CH₃* on Al-terminated θ-CuAl₂(001), 1.46 nm² cell by optB88-vdW//rev-vdW-DF2 (remark: not checked against measurements; the surface itself rearranges) → mean adsorption energy per adsorbate at 4.1 per nm² (negative values mean binding) -2.31 eV, mean adsorption energy per adsorbate at 6.8 per nm² (negative values mean binding) -2.28 eV, mean adsorption energy per adsorbate at 8.9 per nm² (negative values mean binding) -2.13 eV
NH₃/α-Al₂O₃(0001) (clean surface), coverage 0.73 per nm², intact by RPA@PBEsol//r2SCAN+rVV10 → adsorption energy, defined as E(adsorbate/surface) − E(surface) − E(free adsorbate) -1.71 eV
gaseous SiHF2Br, name: bromodifluorosilane by r2SCAN-D4//ωB97X-D3(BJ) (remark: not checked against measurements) → electron affinity (adiabatic) 0.29 eV, anion vertical detachment energy 2.54 eV
O penetration into Cu(100), 1.7 O atoms/nm², from its most stable site on the surface to that up to 2.15 Å deep by rev-vdW-DF2 + harmonic transition-state theory → common logarithm of the first-order rate constant (s⁻¹) at 200 °C -12.2, common logarithm of the first-order rate constant (s⁻¹) at 300 °C -7.8, common logarithm of the first-order rate constant (s⁻¹) at 400 °C -4.8
a bilayer of WSSe (Se-W-S from the bottom) on MoSe2 in AbA CaC stacking, sites lettered from the bottom, anions in capitals, strained to a common lattice by HSE06 on r2SCAN+rVV10 geometries (remark: not checked against measurements) → calculated Eg 1.75 eV
bare (110) face of RuAl, surface Ru atom (bonded to H, 6 Al and 4 Ru, and to C of the adsorbate; 0.1 Å above the adsorbate-free surface's top heavy atom) beside intact adsorbed C2H4, coverage 1.00 per nm² by RPBE ΔSCF on r2SCAN+rVV10 geometries (remark: its lab check passed, but had no case like this; its calibration, in a metal, may not carry over) → EB(Ru 3d5/2) (EF = 0, calibrated to one experimental line) 278.73 eV
melt-quenched amorphous InGaZnO₄ (quench rate 270 K/ps), H atom (neighbours Ga at 1.60 Å (which has 3 O), In at 1.98 Å (4 O); nearest O at 2.51 and 2.56 Å) at an O vacancy holding one H (charge -1; as H on metal; the missing O was bonded to 2 In, 1 Ga and 1 Zn; nearest metals Zn at 1.8 Å, In at 1.8 Å, Ga at 1.9 Å, In at 2.7 Å and Ga at 3.3 Å) by LAK on r2SCAN geometries (remark: such values missed their lab check, which had only other elements; a learned potential made the glass; it may ionize in a larger cell; metals trap two of the electrons, and in HSE06 such forms are almost never as stable as charge +1; includes a lasting rearrangement of the glass) → quadrupolar coupling C_Q(²H) 0.089 MHz, asymmetry parameter of the nuclear quadrupole interaction 0.13
4H-SiC(0001) with one OH bonded to every surface silicon atom, etch step (*C)3Si(OH) + HF(g) → (*C)3SiF + H2O(g) (HF replacing OH), 0.98 nm² cell by r2SCAN+rVV10 (remark: on the hexagonally stacked one of this polytype's two terraces) → change in outward dipole moment per cell after the reaction step and removal of any gaseous product, relative to the surface before the step -0.07 e Å
Cl substituting for Si at the Σ5 (310)[001] symmetric tilt grain boundary in fluorite NiSi₂, substituting for Si 0.2 Å from the boundary plane, one solute atom per 0.92 nm² by r²SCAN (remark: not checked against measurements) → ΔE_seg from a substitutional site in bulk NiSi₂ (negative = attractive) -1.76 eV
a-InGaZnO (In:Ga:Zn = 10:1:1), In atom (bonded to 6 O; 2.96 Å from the defect) at interstitial H (charge -1; as H on metal; nearest metals In at 2.0 Å, In at 2.0 Å, In at 2.5 Å, In at 3.0 Å and Zn at 3.1 Å) by HSE06 on r2SCAN geometries (remark: such values missed their lab check, which had only other elements; a learned potential made the glass; usually not the lowest form at this charge) → C_Q (e²qQ/h) of ¹¹⁵In -141 MHz
the transition state of the gas-phase reaction MoO2Br2 + SiH(OSiH3)3 → MoO2(Si(OSiH3)3)Br + HBr, singlet path; second reactant: a molecular model of a hydride; surface modeled: silica by ωB97X-D3(BJ) (remark: another of the model's groups binds in the highest saddle, which may lie too low) → modulus of the imaginary frequency ω‡ 327 cm⁻¹, r(Mo-H) for the shorter additional inter-reactant bond 2.03 Å, Mayer bond order of the shorter additional Mo-H bond between the two reactants 0.19, Mo–H bond length for the longer additional bond between the two reactants 2.39 Å, MBO(Mo–H) for the longer additional inter-reactant bond 0.15, sum of Hirshfeld atomic charges Σq over the fragment from reactant 1 -0.10 e
vitreous Si₂N₂O, reaction Si-N + H2O → Si-OH + H-N of one molecule with one Si-N bond, at one 1.87 Å bond picked for a low product, with the attacked Si bonded to 1 O and 3 N, and the leaving N to 3 Si at angles of 89° and 153° to the bond by r2SCAN+rVV10 (remark: a learned potential made the glass) → ΔE_ZPE (free gas + empty glass → pre-reactive complex) 0.10 eV, ΔE_ZPE for the reaction (starting from the free gas and the empty glass) 0.15 eV
bare Mo(110), tetrakis(ethylmethylamido)hafnium adsorbed, 1.12 nm² cell by r2SCAN+rVV10 (remark: crowded by its periodic images) → difference in cell dipole moment, after minus before adsorption (positive if its positive end points outward) 1.11 e Å, adsorbate-induced work function shift -1.83 eV, zero-point energy correction to the adsorption energy -0.02 eV, harmonic-limit adsorption entropy at 250 °C, 1 bar -291 J/(mol K)
initially clean W(110) after adsorption of 21.2 F atoms per nm², removal of one surface atom as WF4(g), 0.85 nm² cell by rev-vdW-DF2//r2SCAN+rVV10 (remark: not checked against measurements; a rebuilt layer, which a real surface needn't reach; an upper bound) → E_removal (easiest site found, any ligands from the surface) 4.03 eV
polar orthorhombic (Pca21) Hf0.5Zr0.5O2 with Ge on 6.25% of the cation sites and uncompensated vacancies on 3.12% of the O sites, stress-free, one quasi-random Hf15Zr15Ge2O62 cell, single domain, axis 1 the long one and 3 along the polarization as counted from fluorite by r²SCAN (remark: not checked against measurements; functionals disagree widely) → piezoelectric tensor component e33 -1.50 C m⁻²
surface reaction SiF₂I_ads → SiF₂_ads + I_ads on NiSi(111), Ni/Si termination by r2SCAN+rVV10//rev-vdW-DF2 (remark: the same calculation in rev-vdW-DF2 missed its lab check) → ETS − EIS, with the adsorbed reactant as initial state 0.11 eV